Calculated properties

HSE06 predicts that Nb2O5 (Ama2) has a calculated band gap of 4.4 eV. Experimentally, Nb2O5 (orthorhombic, Pbam) has a band gap of 3.5 eV.
PBEsol+D3(BJ) gives zinc-blende BP (F-43m) (-2.4% biaxial strain in the (111) plane) a calculated band gap of 0.8 eV. As measured, unstrained BP (zincblende, F-43m) has a band gap of 2.1 eV (300 K).
HISS predicts that TaW3Nb2 (Cmm2) (on the lattice of TaW3Mo2) has a calculated band gap of 0.0 eV.
AM05 predicts that trigonal TiSi3C4 (P3m1) (+1.6% uniaxial strain along [0001]) has a calculated band gap of 0.8 eV.